Simulation summary

Calculations on monoclinic C$_4$H$_4$N$_6$O$_4$ (P2$_1$/c, #14) with r²SCAN+rVV10 yield an electrons per atom (filled shells, C 2p) of 2.2, a band centre from the valence band top (filled shells, C 2p) of -6.13 eV, an electrons per atom (filled shells, H 1s) of 0.4, a band centre from the valence band top (filled shells, H 1s) of -7.41 eV, an electrons per atom (filled shells, O 2p) of 4.4 and a band centre from the valence band top (filled shells, O 2p) of -3.53 eV. With r²SCAN+U, we obtain for monoclinic Rb$_4$U$_3$PuO$_{12}$ (C2/m, #12) an electrons per atom (filled shells, Rb 4p) of 5.9, a band centre from the valence band top (filled shells, Rb 4p) of -9.80 eV, an electrons per atom (filled shells, U 6d) of 1.7, a band centre from the valence band top (filled shells, U 6d) of -3.73 eV, an electrons per atom (filled shells, U 5f) of 2.5 and a band centre from the valence band top (filled shells, U 5f) of -1.92 eV.